The (100) surface of AlGaInAs3 [Imm2] (6.2 Å thick film) was studied in HSE06@PBE, where its ionization energy equals 5.34 eV. Within MACE-MPA-0 (machine-learned potential), Sr2PbO4-type SnCd2O4 is found to have a shear modulus (Hill average) of 43.95 GPa and a Young's modulus (Hill average) of 119.0 GPa.